DFT results

According to SCAN, substitutional scandium on the titanium site in L12 Pd₃Ti (25% Sc doping) (remark: doubtful: the average over energy may be far from the value at the Fermi level itself, and can even change the other way) has an average DOS within approximately ±0.4 eV of the Fermi level of 0.287 states/eV per atom.

At the DFT (r2SCAN) level, a neutral Ca vacancy (4-fold site) in Ca3Pd2 (P4/mbm) (30-atom cell) shows an average DOS within approximately ±0.4 eV of the Fermi level of 0.440 states/eV per atom.

According to HSE03, Hf6ZrNbN8 (Cm) has an average DOS within approximately ±0.4 eV of the Fermi level of 0.286 states/eV per atom.

At the rev-vdW-DF2 level, substitutional vanadium on the ruthenium site in orthorhombic ruthenium diboride (on 1 of 8 sublattice sites) shows an average DOS within approximately ±0.4 eV of the Fermi level of 0.208 states/eV per atom.

According to r²SCAN+D3(BJ)-ATM, neutral oxygen at an interstitial site in N₂Zr₅ (P1̄) (28 atoms/cell) has an average DOS within approximately ±0.4 eV of the Fermi level of 0.595 states/eV per atom.

According to r²SCAN+SOC, a neutral missing phosphorus atom (6-fold site) in HfP₄V₆ (P6̄m2) (33 atoms/cell) has an average DOS within approximately ±0.4 eV of the Fermi level of 0.779 states/eV per atom.

At the DFT (r2SCAN) level, a neutral antimony antisite on the scandium site (site 2 of 3) in Sb₄Sc₅Se (Immm) (30 atoms/cell) shows an average DOS within approximately ±0.4 eV of the Fermi level of 0.277 states/eV per atom.

At the rev-vdW-DF2 level, Pt₂Se₁₀Ta₂Zr (P3m1) shows an average DOS within approximately ±0.4 eV of the Fermi level of 0.322 states/eV per atom.

According to hybrid DFT (HSE06), substitutional lanthanum on the uranium site in Co₂InU₂ (P4/mbm) (on 1 of 12 sublattice sites) has an average DOS within approximately ±0.4 eV of the Fermi level of 0.662 states/eV per atom.

At the DFT (PBEsol) level, substitutional aluminum on the nickel site (next to 3 Cr and 9 Ni) in CrNi₅ (P6̄2m) (on 1 of 30 sublattice sites) shows an average DOS within approximately ±0.4 eV of the Fermi level of 1.490 states/eV per atom, a net spin magnetic moment per cell of 0.001 μB and a largest single-site spin moment (m_max) of 0.000 μB.

According to HSE12s+SOC, a neutral indium antisite on the lanthanum site in InLaO (P4/nmm) (24 atoms/cell) has an average DOS within approximately ±0.4 eV of the Fermi level of 0.319 states/eV per atom.

At the r²SCAN-L level, GeTiZr (I4/mmm) shows an average DOS within approximately ±0.4 eV of the Fermi level of 0.992 states/eV per atom.

According to DFT (PBEsol), neutral oxygen at an interstitial site in epsilon carbide (Fe₃C) (24 atoms/cell) has an average DOS within approximately ±0.4 eV of the Fermi level of 0.879 states/eV per atom, a near-E_F spin polarization of -32.31 %, a net spin magnetic moment per cell of 31.12 μB and a largest single-site spin moment (m_max) of 1.877 μB.

According to rMS-RPBEl, a neutral niobium antisite on the tantalum site (3-fold site) in ordered Ta₀.₅Nb₀.₅C (P31m) (36 atoms/cell) has an average DOS within approximately ±0.4 eV of the Fermi level of 0.497 states/eV per atom.

At the HSEsol level, a neutral aluminum antisite on the rhodium site in Al₄LaPd₂Rh (R3̄m) (32 atoms/cell) shows an average DOS within approximately ±0.4 eV of the Fermi level of 0.365 states/eV per atom.

At the BEEF-vdW level, a neutral missing gold atom in Au₂Cu₃ (R3̄m) (35 atoms/cell) shows an average DOS within approximately ±0.4 eV of the Fermi level of 0.277 states/eV per atom.

According to DFT (r2SCAN), Ga₂Mg₆Zn (P6̄2m) has an average DOS within approximately ±0.4 eV of the Fermi level of 0.358 states/eV per atom.

According to HISS, Au₃La₆Pd₉Sb₁₁Si (C222) has an average DOS within approximately ±0.4 eV of the Fermi level of 0.274 states/eV per atom.

At the DFT (PBEsol) level, Pt substituting for Al in Ti2AlC MAX phase (P63/mmc) (1 in 8) shows an average DOS within approximately ±0.4 eV of the Fermi level of 0.515 states/eV per atom.

According to r²SCAN+rVV10, Zn substituting for Ga (next to 5 Ga) in BaCoGa6 (P4/mmm) (8.33% Zn) has an average DOS within approximately ±0.4 eV of the Fermi level of 0.499 states/eV per atom.

According to r²SCAN+SOC, As₄AuBa₂Cu₃ (P4̄m2) has an average DOS within approximately ±0.4 eV of the Fermi level of 0.368 states/eV per atom.

According to r²SCAN+D3(BJ), LaGa2Ge2 (P-3m1) has an average DOS within approximately ±0.4 eV of the Fermi level of 0.307 states/eV per atom.

At the HSE12s level, Pt₂Sb₃Sn (Pm) shows an average DOS within approximately ±0.4 eV of the Fermi level of 0.230 states/eV per atom.

At the AM05 level, Hf2Zr3BN4 (C2/m) shows an average DOS within approximately ±0.4 eV of the Fermi level of 0.264 states/eV per atom.